First-principles data

MgCuAgHfTe4 (I-4)
functional: optB86b-vdW
remark: doubtful: it includes the strain energy of another functional's geometry
energy relative to the composition-weighted average of MgCu₂HfTe₄ and MgAg₂HfTe₄ in their I4̄2m forms: -2.530 meV per atom